tetragonal BaSrHf₂O₆ in I-42m
functional: r²SCAN+rVV10
formation energy from the elements: -3.71 eV atom⁻¹

1T-SnS₂
functional: r²SCAN
formation energy from the elements: -0.49 eV atom⁻¹
experiment: formation enthalpy = -153.6 kJ/mol (hexagonal, 298.15 K)

trigonal V₉Si₆N₂ in P312, no spin
functional: r²SCAN
formation energy from the elements: -0.72 eV atom⁻¹

Hf2OsAl in Fm-3m
functional: r²SCAN
formation energy from the elements: -0.40 eV atom⁻¹

monoclinic CsNiO₂ in C2/c
functional: r²SCAN
formation energy from the elements: -1.31 eV atom⁻¹

tetragonal Cs₄AsI in I4₁/amd
functional: r²SCAN+rVV10
formation energy from the elements: -0.88 eV atom⁻¹

Ce2Mo2C3 in C2/m
functional: GGA-PBE
formation energy from the elements: -0.29 eV atom⁻¹

tetragonal TiTa₂Be₂ in P4/mbm, no spin
functional: r²SCAN
formation energy from the elements: -0.12 eV atom⁻¹

Zn3(SO4)2(TeO3) in P1
functional: r²SCAN
formation energy from the elements: -1.46 eV atom⁻¹

triclinic KMn₅O₁₀ in P-1
functional: r²SCAN+U
formation energy from the elements: -1.95 eV atom⁻¹

rhombohedral KAsF₆
functional: HSE
formation energy from the elements: -2.55 eV atom⁻¹

triclinic Sc₄Hf₃O₁₂ in P-1
functional: r²SCAN
formation energy from the elements: -3.81 eV atom⁻¹

orthorhombic LaBiS₃ in Pnma
functional: HSE06+D3
formation energy from the elements: -1.49 eV atom⁻¹

Bi6MgZr6F44 in F-43m
functional: PBE0
formation energy from the elements: -3.28 eV atom⁻¹

tetragonal Ba₂Fe₂OS₂F₂ in I4/mmm
functional: r²SCAN
formation energy from the elements: -2.36 eV atom⁻¹

Zr2Se5S in Pm
functional: r²SCAN+rVV10
formation energy from the elements: -1.28 eV atom⁻¹

monoclinic CoMoCl₅ in C2/m
functional: GGA-PBE
formation energy from the elements: -0.79 eV atom⁻¹

monoclinic Ti₅Sn₂S₁₂ in C2/m
functional: r²SCAN+rVV10
formation energy from the elements: -1.27 eV atom⁻¹

tetragonal MnFe₆As in I4/mmm
functional: r²SCAN
formation energy from the elements: 0.03 eV atom⁻¹

orthorhombic TlYZrS₆ in Pmmm
functional: r²SCAN+rVV10
formation energy from the elements: -1.38 eV atom⁻¹

hexagonal MgRh₆As₄ in P-6m2
functional: r²SCAN
formation energy from the elements: -0.58 eV atom⁻¹

tetragonal FeCoIr in I4mm
functional: GGA-PBE
formation energy from the elements: 0.02 eV atom⁻¹

MgV2B6 in R-3m
functional: GGA-PBE
formation energy from the elements: -0.56 eV atom⁻¹

rhombohedral Co₃Hf₃SbTe₃ in R3m
functional: r²SCAN+rVV10
formation energy from the elements: -0.65 eV atom⁻¹